DFT results

compound; space group; method; result
elpasolite F6K2LuNa; -; r2SCAN meta-GGA; "average atomic basin volume of potassium from Bader analysis 20.8 Å³; average atomic basin volume of sodium from Bader analysis 7.3 Å³; average atomic basin volume of lutetium from Bader analysis 11.4 Å³; average atomic basin volume of fluorine from Bader analysis 16.9 Å³"
FeLa3Si3; C2/m; r2SCAN meta-GGA; "average atomic basin volume of lanthanum from Bader analysis 24.7 Å³; average atomic basin volume of iron from Bader analysis 16.3 Å³; average atomic basin volume of silicon from Bader analysis 25.3 Å³"
Ag4F12K3; Im-3; r2SCAN meta-GGA; "average atomic basin volume of potassium from Bader analysis 19.4 Å³; average atomic basin volume of silver from Bader analysis 13.8 Å³; average atomic basin volume of fluorine from Bader analysis 14.8 Å³"
Mg2CdZn2Se5; Imm2; r2SCAN+rVV10; "average atomic basin volume of magnesium from Bader analysis 6.7 Å³; average atomic basin volume of cadmium from Bader analysis 21.6 Å³; average atomic basin volume of zinc from Bader analysis 14.8 Å³; average atomic basin volume of selenium from Bader analysis 37.0 Å³"
PdSb2F12; P-1; r2SCAN+rVV10; "average atomic basin volume of palladium from Bader analysis 15.5 Å³; average atomic basin volume of antimony from Bader analysis 8.4 Å³; average atomic basin volume of fluorine from Bader analysis 14.4 Å³"
BaCaAg2In2; P-3m1; r2SCAN meta-GGA; "average atomic basin volume of barium from Bader analysis 31.6 Å³; average atomic basin volume of calcium from Bader analysis 14.3 Å³; average atomic basin volume of silver from Bader analysis 30.5 Å³; average atomic basin volume of indium from Bader analysis 32.3 Å³"
Sc4InC2Bi; P-6m2; r2SCAN meta-GGA; "average atomic basin volume of scandium from Bader analysis 11.1 Å³; average atomic basin volume of indium from Bader analysis 34.3 Å³; average atomic basin volume of carbon from Bader analysis 18.6 Å³; average atomic basin volume of bismuth from Bader analysis 33.5 Å³"
Ni6PtSb; P-6m2; r2SCAN meta-GGA; "average atomic basin volume of nickel from Bader analysis 10.7 Å³; average atomic basin volume of platinum from Bader analysis 17.0 Å³; average atomic basin volume of antimony from Bader analysis 16.2 Å³"
Rh4RuY5; P4/mmm; r2SCAN meta-GGA; "average atomic basin volume of yttrium from Bader analysis 14.5 Å³; average atomic basin volume of ruthenium from Bader analysis 25.2 Å³; average atomic basin volume of rhodium from Bader analysis 25.2 Å³"
BFSe; P3m1; r2SCAN+rVV10; "average atomic basin volume of boron from Bader analysis 4.7 Å³; average atomic basin volume of selenium from Bader analysis 26.0 Å³; average atomic basin volume of fluorine from Bader analysis 16.7 Å³"
NS3Sc4; Cmmm; r2SCAN meta-GGA; "average atomic basin volume of scandium from Bader analysis 10.3 Å³; average atomic basin volume of nitrogen from Bader analysis 16.4 Å³; average atomic basin volume of sulfur from Bader analysis 23.8 Å³"
MnRuSiV; F-43m; r2SCAN meta-GGA; "average atomic basin volume of vanadium from Bader analysis 8.8 Å³; average atomic basin volume of manganese from Bader analysis 11.1 Å³; average atomic basin volume of ruthenium from Bader analysis 16.2 Å³; average atomic basin volume of silicon from Bader analysis 11.7 Å³"
I6Rb2Ti; Fm-3m; r2SCAN+rVV10; "average atomic basin volume of rubidium from Bader analysis 30.7 Å³; average atomic basin volume of titanium from Bader analysis 10.4 Å³; average atomic basin volume of iodine from Bader analysis 47.8 Å³"
In3Rh4Sn; I4/mmm; r2SCAN meta-GGA; "average atomic basin volume of rhodium from Bader analysis 17.9 Å³; average atomic basin volume of indium from Bader analysis 15.0 Å³; average atomic basin volume of tin from Bader analysis 15.7 Å³"
HoLa2Na3Se6; C2/m; r2SCAN+rVV10; "average atomic basin volume of sodium from Bader analysis 9.8 Å³; average atomic basin volume of lanthanum from Bader analysis 21.8 Å³; average atomic basin volume of holmium from Bader analysis 16.2 Å³; average atomic basin volume of selenium from Bader analysis 39.1 Å³"
CoSeTe; P213; r2SCAN meta-GGA; "average atomic basin volume of cobalt from Bader analysis 12.0 Å³; average atomic basin volume of tellurium from Bader analysis 24.2 Å³; average atomic basin volume of selenium from Bader analysis 21.7 Å³"
LiBaPuBr6; P-31c; r2SCAN+U; "average atomic basin volume of lithium from Bader analysis 4.1 Å³; average atomic basin volume of barium from Bader analysis 29.5 Å³; average atomic basin volume of plutonium from Bader analysis 21.6 Å³; average atomic basin volume of bromine from Bader analysis 43.1 Å³"
AgNi2Pd6; P-6m2; r2SCAN meta-GGA; "average atomic basin volume of nickel from Bader analysis 11.2 Å³; average atomic basin volume of palladium from Bader analysis 15.7 Å³; average atomic basin volume of silver from Bader analysis 15.2 Å³"
AuBaSr2; Cmcm; r2SCAN+rVV10; "average atomic basin volume of barium from Bader analysis 42.6 Å³; average atomic basin volume of strontium from Bader analysis 37.2 Å³; average atomic basin volume of gold from Bader analysis 53.7 Å³"
B2Co2Sm; I4/mmm; r2SCAN meta-GGA; "average atomic basin volume of samarium from Bader analysis 16.9 Å³; average atomic basin volume of cobalt from Bader analysis 11.2 Å³; average atomic basin volume of boron from Bader analysis 10.9 Å³"
In6Se7; P21/m; r2SCAN+rVV10; "average atomic basin volume of indium from Bader analysis 20.2 Å³; average atomic basin volume of selenium from Bader analysis 30.5 Å³"
CaCoP2Ru; I-4m2; r2SCAN meta-GGA; "average atomic basin volume of calcium from Bader analysis 13.3 Å³; average atomic basin volume of cobalt from Bader analysis 11.9 Å³; average atomic basin volume of ruthenium from Bader analysis 16.5 Å³; average atomic basin volume of phosphorus from Bader analysis 19.1 Å³"
HfTaTc2; Fm-3m; r2SCAN meta-GGA; "average atomic basin volume of hafnium from Bader analysis 12.7 Å³; average atomic basin volume of tantalum from Bader analysis 14.7 Å³; average atomic basin volume of technetium from Bader analysis 19.3 Å³"
Ga4NiRh2Sr; R-3m; r2SCAN meta-GGA; "average atomic basin volume of strontium from Bader analysis 20.4 Å³; average atomic basin volume of nickel from Bader analysis 11.8 Å³; average atomic basin volume of rhodium from Bader analysis 20.7 Å³; average atomic basin volume of gallium from Bader analysis 16.5 Å³"